First-principles data

[one-shot HSE06 on r²SCAN+rVV10 orbitals and geometries] a free-standing (011) film of 8 cation layers cut from monoclinic (P21/c) ZrO2, with 4 H2O taken up on each face per 38 Å² cell (remark: not checked against measurements): energy measured from the monoclinic (P21/c) bulk and a reservoir of free H₂O at 0 K = -112.3 meV per cation